Crystal; Symmetry; Case; Theory; Remark; Result
indium monotelluride; -; neutral Te monovacancy (VTe) in a sheet, 36-site supercell; HSE06; -; "theoretical largest spacing between adjacent energy levels near the Fermi level 1.013 eV; theoretical E_gap (HOMO-LUMO) 1.013 eV"
La-Ir-Pd-Al compound LaIr₂PdAl₄; R3̄m, rhombohedral; (101̄0) facet, slab thickness = 3.7 Å; HISS; -; theoretical band gap 0.00 eV
Co-Ni-Al compound Co₃Ni₄Al₇; Pm, monoclinic; neutral Co-on-Ni antisite defect (CoNi) (site 1 of 4), 28-atom host supercell, chemical potentials taken from the elemental phases; PET-OMat-S (machine-learned potential); -; E_f 0.14 eV
K-Ga compound KGa; Pnma, orthorhombic; (010) facet, slab thickness = 8.9 Å; PBEsol; doubtful: the gap is so narrow that the bands may be crossed or inverted; theoretical minimum vertical band gap 0.023 eV
calcium cobalt nickel arsenide (Ca₂CoNi₃As₄); P4̄m2, tetragonal; neutral Co-on-As antisite defect (CoAs) (site 1 of 3), 30-site supercell; r2SCAN; -; "electronic DOS in a window of about ±0.4 eV centered on the Fermi energy 0.465 states/eV per atom; degree of spin polarisation around EF -6.14 %; total spin magnetic moment of the cell 7.797 μB; maximum atom-resolved spin moment 1.930 μB"
Rh₂SrSiAs; I4mm, tetragonal; neutral Si-on-Rh antisite defect (SiRh), 25-atom host supercell, chemical potentials taken from the elemental phases; SevenNet-0 (machine-learned potential); -; E_f 1.38 eV
YbNi4Cd; F-43m; Fe substituting for Ni, 1 in 16; PBEsol; -; "degree of spin polarisation around EF -24.86 %; maximum atom-resolved spin moment 2.515 μB"
Ta-Mo compound Ta₃Mo₈; C2/m, monoclinic; -; EAM (force field); -; volume 16.2 A^3/atom
ruthenium(III) iodide; P3̄1m, trigonal; Sn atom occupying a Ru lattice site (SnRu), 1/6 substitution; r2SCAN+rVV10; -; "lattice constant a 6.921 angstrom; length of lattice vector c 6.555 angstrom; average distance from the dopant site to its 6 nearest neighbors 2.898 angstrom; ΔV/V (per-atom volumes) 4.844 %"
Au-In compound Au₆In; P4/mmm, tetragonal; Ga atom occupying an In lattice site (GaIn), 1/4 substitution; HSE06; doubtful; electronic DOS in a window of about ±0.4 eV centered on the Fermi energy 0.271 states/eV per atom
La-Rh-Pt-Zn compound La₂RhPtZn₄; Amm2, orthorhombic; neutral Pt monovacancy (VPt), 32-atom host supercell, chemical potentials taken from the elemental phases; r2SCAN; -; E_f 2.18 eV
ordered Ta₀.₅Nb₀.₅W₃; Cmmm, orthorhombic; neutral C interstitial (Cᵢ), 32-atom host supercell, chemical potentials taken from the elemental phases; PBEsol; -; E_f 1.16 eV